Computed values

NbFeAl [No. 74] by r²SCAN => density 6.69 g/cm³, energy above competing phases -6 meV/atom, cohesive energy 5.21 eV/atom, states at Fermi level 0.61 per eV per atom
ZrTi3O8 [Pca21] by r²SCAN => density 4.75 g/cm³, energy above competing phases 10 meV/atom, cohesive energy 6.96 eV/atom
CdS2 [No. 14] by r2SCAN+rVV10 => density 4.63 g/cm³, energy above competing phases 33 meV/atom, cohesive energy 2.99 eV/atom
TiV2Tc2 [No. 166] by r²SCAN => density 8.17 g/cm³, energy above competing phases 53 meV/atom, cohesive energy 5.74 eV/atom, states at Fermi level 0.54 per eV per atom
LiBiSe2 [No. 166] by r²SCAN => density 6.39 g/cm³, energy above competing phases -16 meV/atom, cohesive energy 3.05 eV/atom
Ag3SbO4 [P2/c] by r²SCAN => density 7.62 g/cm³, energy above competing phases 9 meV/atom, cohesive energy 3.58 eV/atom
KHg2AlS4 [No. 121] by r2SCAN+rVV10 => density 5.17 g/cm³, energy above competing phases 79 meV/atom, cohesive energy 3.12 eV/atom
WTc2Ge [No. 225] by r²SCAN => density 12.98 g/cm³, energy above competing phases -7 meV/atom, cohesive energy 6.19 eV/atom, states at Fermi level 0.28 per eV per atom
KIr2Sb2 [No. 129] by r2SCAN+rVV10 => density 10.12 g/cm³, cohesive energy 4.54 eV/atom, states at Fermi level 0.503 per eV per atom
Fe6CoGe [No. 166] by r²SCAN => density 8.20 g/cm³, energy above competing phases 20 meV/atom, cohesive energy 4.66 eV/atom, states at Fermi level 0.54 per eV per atom
GeSi2O6 [No. 15] by r²SCAN => density 2.97 g/cm³, energy above competing phases 42 meV/atom, cohesive energy 5.94 eV/atom
Cs3Na2Ti8O18 [No. 12] by r²SCAN => density 4.00 g/cm³, cohesive energy 5.99 eV/atom, states at Fermi level 0.133 per eV per atom
LuHf2Pt3Sn2Bi [No. 44] by r²SCAN => density 12.99 g/cm³, cohesive energy 5.83 eV/atom
half-Heusler HfCoSb by r2SCAN+rVV10 => density 11.00 g/cm³, energy above competing phases -251 meV/atom, cohesive energy 5.53 eV/atom
YPd5Ag2Hg2 [No. 65] by r²SCAN => density 11.69 g/cm³, cohesive energy 3.54 eV/atom, states at Fermi level 0.259 per eV per atom
TlGe23Si11O68(AsO4) [P1] by r²SCAN => density 3.48 g/cm³, energy above competing phases 90 meV/atom, cohesive energy 5.30 eV/atom
rocksalt BaPo by r2SCAN+rVV10 => density 6.30 g/cm³, energy above competing phases -278 meV/atom, cohesive energy 4.20 eV/atom; vs measured: density = 6.3 g/cm³ (halite type)
RuIr3Zn12 [P-6m2] by r²SCAN => density 11.19 g/cm³, energy above competing phases 45 meV/atom, cohesive energy 3.04 eV/atom, states at Fermi level 0.36 per eV per atom
GeSi4C5 [No. 4] by r²SCAN => density 3.83 g/cm³, energy above competing phases 82 meV/atom, cohesive energy 6.22 eV/atom
CoTa2F12·2H2O [P-1] by r2SCAN+U+rVV10 => density 4.42 g/cm³, energy above competing phases 11 meV/atom
Nd2As3Se [No. 11] by r2SCAN+rVV10 => density 6.96 g/cm³, energy above competing phases 60 meV/atom, states at Fermi level 0.23 per eV per atom
Ti3Sn [No. 225] by r²SCAN => density 6.07 g/cm³, energy above competing phases 88 meV/atom, cohesive energy 4.58 eV/atom, states at Fermi level 0.43 per eV per atom; vs measured: Ti3Sn (P63/mmc): density = 6 g/cm³
Au6AlSe2 [C2] by r²SCAN => density 11.92 g/cm³, energy above competing phases 164 meV/atom, cohesive energy 3.38 eV/atom, states at Fermi level 0.09 per eV per atom
MnGaAl3 [No. 74] by r²SCAN => density 4.33 g/cm³, energy above competing phases 99 meV/atom, cohesive energy 3.45 eV/atom, states at Fermi level 0.30 per eV per atom
Mn2Au2OS3 [No. 187] by r²SCAN => density 7.24 g/cm³, energy above competing phases 127 meV/atom, cohesive energy 3.86 eV/atom, states at Fermi level 0.28 per eV per atom
TiNb2MoC4 [P21/m] by r²SCAN => density 7.29 g/cm³, energy above competing phases 71 meV/atom, cohesive energy 7.27 eV/atom, states at Fermi level 0.34 per eV per atom
Ti2PbBi [No. 5] by r²SCAN => density 8.52 g/cm³, energy above competing phases 137 meV/atom, cohesive energy 3.69 eV/atom, states at Fermi level 0.63 per eV per atom
Sc2Ta2W3Re2 [No. 139] by r²SCAN => density 14.42 g/cm³, energy above competing phases 38 meV/atom, cohesive energy 7.18 eV/atom, states at Fermi level 0.34 per eV per atom
Ac3BiSc2S6 [No. 36] by r2SCAN+rVV10 => density 6.09 g/cm³, energy above competing phases 101 meV/atom, cohesive energy 5.57 eV/atom
V10Re3Fe3Sb2 [Pmm2] by r²SCAN => density 9.16 g/cm³, cohesive energy 5.13 eV/atom, states at Fermi level 0.61 per eV per atom
Li2ZnSnSe4 [No. 82] by r2SCAN+rVV10 => density 4.38 g/cm³, energy above competing phases -17 meV/atom, cohesive energy 3.34 eV/atom; vs measured: Li2ZnSnSe4 (monoclinic, Pc): density = 4.362 g/cm³ (calculated from X-ray cell)
LiMgGa3SiTe2Se6 [No. 1] by r2SCAN+rVV10 => density 4.54 g/cm³, energy above competing phases 33 meV/atom, cohesive energy 3.52 eV/atom